Computed values

Q: What does r2SCAN give for Ti-substituted Pca2₁ ZrO2, 6.25% of cation sites ((111) thin film under +2% biaxial strain, one quasirandom Zr30Ti2O64 supercell) (remark: not checked against measurements)?
A: The unit-cell edge length a is 5.352 angstrom, the cell length b is 5.087 angstrom and the unit-cell dimension along the c axis is 5.108 angstrom.

Q: What does HISS + transition-state theory with r2SCAN prefactors give for an O vacancy in amorphous In-Ga-Zn oxide (In:Ga:Zn = 4:1:1) (174-atom sample no. 6) (remark: a learned potential made the glass; not checked against measurements)?
A: The common logarithm of the defect's effective diffusion coefficient in cm² s⁻¹, 200 °C, EF = EC, trapping at charge 0 included is -16.2, the common logarithm of the defect's effective diffusion coefficient in cm² s⁻¹, 300 °C, EF = EC, trapping at charge 0 included is -13.4 and the common logarithm of the defect's effective diffusion coefficient in cm² s⁻¹, 400 °C, EF = EC, trapping at charge 0 included is -11.5.

Task: estimate the r2SCAN+rVV10 result for the tetragonal (P42/nmc) phase of ZrO2 with cation-site Y on 6.25% of cation sites and anion-site F on 3.12% of anion sites (cell and ions relaxed to zero stress, single Zr30Y2O62F2 SQS cell) (remark: not checked against measurements).
Answer: pseudocubic short-axis length 5.102 angstrom, intermediate pseudo-cubic cell parameter 5.104 angstrom and length of the longest pseudocubic cell edge 5.216 angstrom

Q: What does HISS give for one Cl atom replacing one O atom in amorphous In-Ga-Zn oxide (In:Ga:Zn atomic ratio 2:2:1) (remark: a learned potential made the glass; not checked against measurements; some of its traps are shallow in r2SCAN, and may ionise in a larger cell)?
A: The spread (1σ) of the +1/-1 defect transition level over sites is 0.26 eV.